Simulation summary

Crystal	Space group	Method	Volume [Å³/atom]
CeZrSe4	C2/m	r²SCAN+rVV10	29
Mg8CoAg2	Immm	DFT (r2SCAN)	19
SrCu3In3	Pmmn	DFT (r2SCAN)	20
YMg3P3	P6_3/mmc	DFT (r2SCAN)	22
K2HgPu3O12	P-1	r²SCAN+U	18
SrCa2SiO	P4/mmm	DFT (r2SCAN)	22
CoRuIr6	P4/mmm	DFT (r2SCAN)	14
VSbS3	Pnma	r²SCAN+rVV10	21
Ba6RhAg3	P2_1/c	DFT (r2SCAN)	42
C9H5CrFO3	P2_1/c	r²SCAN+rVV10	11
Ba3Al2Se6	C2/c	r²SCAN+rVV10	30
ScTaSbO6	P4_2nm	DFT (r2SCAN)	12
CsNiO2	C2/c	r²SCAN+U	22
HgAtF	P-1	r²SCAN+rVV10	29
HfV2Ni4As4	Pm	DFT (r2SCAN)	15
LaNiPdSnSb	P4/nmm	DFT (r2SCAN)	21